Simulation summary

According to rev-vdW-DF2, solid In(dmap)2Cl (molecular crystal, space group P-1, 2 formula units per primitive cell, hypothetical packing copied from the Ga analogue) has a shortest intermolecular indium–carbon contact distance of 4.31 angstrom. At the RPBE//r2SCAN+rVV10 level, the reaction GeH2(g) → GeH2* (addition to dangling bonds; the Ge atom bridges the two sites) at the two atoms of one dimer (bare Ge and bare Ge) on otherwise hydrogen-covered silicon (001)-(2×1) surface (lateral cell area of 2.36 nm²) (remark: not checked against measurements) shows a ΔE$_{rxn}$ from the separated reactants to the product of -1.90 eV. At the HSE06-D3//r2SCAN+rVV10 level, InMe3 adsorbed on amorphous SiO2 with 4.1 Si-CH3 per nm² (coverage 0.69 per nm², intact) (remark: not checked against measurements; one small patch, and a learned potential made the glass; at best metastable, as a reacted form is lower in r2SCAN+rVV10) shows a ΔE$_{ads}$ (negative means binding) of -0.75 eV. At the transition-state theory on r2SCAN+rVV10 level, the reaction MoOF4 → MoF4* + O* at a full inhibitor layer of aniline (bound by aniline → C6H6N* + ½ H2; 2.0 per nm²) on clean tungsten (110) surface (at a gas pressure of 10 Pa, in a 1.48 nm² simulation cell) (remark: not checked against measurements; with estimated vibrations) shows a log₁₀ of the net reaction rate per surface site (s⁻¹) at 250 °C, side reactions ignored of 4.2, a log₁₀ of the net reaction rate per surface site (s⁻¹) at 400 °C, side reactions ignored of 4.1 and a log₁₀ of the net reaction rate per surface site (s⁻¹) at 550 °C, side reactions ignored of 4.0. According to transition-state theory on rev-vdW-DF2//r2SCAN+rVV10, the reaction Mo(NMe2)4 → C8H23MoN4* + H* (by C-H scission; Mo(NMe2)4 = tetrakis(dimethylamido)molybdenum) at a full inhibitor layer of aniline (bound by aniline → C6H6N* + ½ H2; 2.6 per nm²) on clean molybdenum (110) surface (at a gas pressure of 10 Pa, in a 1.54 nm² simulation cell) (remark: not checked against measurements; an unconfirmed saddle; the inhibitors move aside, over an unknown barrier; with estimated vibrations) has a common logarithm of the forward reaction rate coefficient (per second, from the adsorbed state) at 250 °C of -8.2. According to r2SCAN+rVV10, a cell of 16 TiO$_2$ units in the α-PbO$_2$ structure with 1 Ti exchanged for Y and 1 O for F (lowest-energy config. found, stress σ = 0) (remark: this method missed its lab check; the rutile cell can't hold a distortion that may lower it; these methods wrongly put other TiO2 phases below rutile; the α-PbO2-type cell's phonons weren't tested) has an energy relative to rutile of -38.4 meV per formula unit. According to ωB97M-V//ωB97X-D3(BJ), the gas-phase dissociation IrCp(chd)⁺ → IrCp⁺ + chd (chd: 1,3-cyclohexadiene) (remark: not checked against measurements) has a dissociation energy at 0 K of 4.41 eV. According to r2SCAN+rVV10 on rev-vdW-DF2 geometries, an ordered monolayer of the phosphonic acid C12H27O3P (R-PO(OH)2 → RPO3* + H2, R = dodecyl) on bare Cu(100) substrate (3.94 molecules/nm², 1 per cell) (remark: this kind of calculation missed its lab check; such changes were mostly too negative) has a ΔΦ of -0.01 eV.